Simulation summary

Task: estimate the r2SCAN result for a dilute O solute on B's site in AlB2-type HfB2 (space group P6/mmm) (remark: with a chemical potential of -1.6 eV for the replaced atom).
Answer: heat of solution from its element 0.34 eV

Q: What does HSE06 give for a barium-site vacancy (V_Ba) in BaSr2GaO4F (space group I4/mcm) (remark: further charges may be stable)?
A: The transition level above valence band (+2/0) is 0.02 eV, the transition level below conduction band (+2/0) is 5.71 eV, the transition level above valence band (0/-2) is 1.15 eV and the transition level below conduction band (0/-2) is 4.58 eV.

Q: What does r2SCAN+rVV10 with HSE06 band edges give for an oxygen atom occupying an arsenic lattice site (O_As) in BaGa2As2 (space group P21/c) (4e site (0.29, 0.11, 0.97))?
A: The unpaired electrons (charge +1) is 0.00, the unpaired electrons (charge -1) is 0.00, the unpaired electrons (charge -2) is 1 and the unpaired electrons (charge -3) is 0.00.

Q: What does r2SCAN give for a neutral Fe vacancy in L12 FePd3 (space group Pm-3m) (Fe-rich)?
A: The formation energy is 1.60 eV.

Task: estimate the r2SCAN result for the (10-1) surface of Ni2GeSi (space group P21/m) (ending in Ge over Si).
Answer: surface energy 1.66 J/m²

Q: What does r2SCAN give for the (1 0 1) surface of TbAg2Si2 (space group I4/mmm) (outermost layer half a plane of Tb, subsurface Ag)?
A: The surface energy is 1.38 J/m².

Task: estimate the r2SCAN result for a neutral germanium-site vacancy (V_Ge) in orthorhombic distrontium germanide (space group Pnma) (in the germanium-rich limit).
Answer: unrelaxed formation energy 3.18 eV and change of net moment 1.9 μB

Q: What does r2SCAN give for the (1 0 0) surface of Sn6SiO8 (space group F-43m) (outermost layer half a plane of Sn, subsurface 2 O)?
A: The empty surface states below conduction bottom is 0.15 eV and the tensile surface stress averaged over directions is 0.1 N/m.